DFT results

crystal, space group, system, method, remark, highest Γ-point phonon frequency [1/cm]
thallium gallium disulfide, -, 2D sheet, r2SCAN meta-GGA, without LO-TO splitting, 322
lead bromide, #64, "+3% biaxial strain in the (001) plane, other dimensions held", rev-vdW-DF2, without LO-TO splitting, 132
InBP2, #115, -, DFT (PBEsol), without LO-TO splitting, 639
Ti3SiC4, #215, -, GFN1-xTB (tight binding), without LO-TO splitting, 738
K2TaAsO6, #225, -, DFT (PBE), without LO-TO splitting, 812
lead selenide, #63, -, rev-vdW-DF2, without LO-TO splitting, 134
SnCdTe2, #166, -, DFT (PBE), without LO-TO splitting, 120
Sc3InAl2N6, #156, -, PET-OMAD-S (machine-learned potential), without LO-TO splitting, 685
RuCuAl2, #123, -, SevenNet-0 (machine-learned potential), without LO-TO splitting, 261
Sn2HfRuO6, #12, -, SevenNet-l3i5 (machine-learned potential), without LO-TO splitting, 720
ordered Sn0.5Ge0.5, #216, -, GFN1-xTB (tight binding), without LO-TO splitting, 229
GeSSe, #156, -, PBE+D3(BJ), without LO-TO splitting, 349